Calculated properties

1. PtTe (R-3m), Se substituting for Pt, 1 in 14: r2SCAN (remark: doubtful: it includes the strain energy of another functional's geometry) energy of substitution 1.37 eV